| Formula | Symmetry | Theory | Calculated band gap [eV] |
|---|---|---|---|
| CuRhScSi$_2$ | I$\bar{4}$m2 | SOGGA | 0.00 |